Simulation summary

compound	symmetry	case	theory	result
RbKAu2	No. 38	(110)-oriented surface, 10.0 Å film	GGA-PBEsol	specific surface energy 0.23 J/m^2
La2Ag3GaAl4	No. 115	neutral antisite Al on the La sublattice, 30-atom cell	r2SCAN+SOC	electronic density of states near the Fermi level (within about 0.4 eV) 0.414 states/eV per atom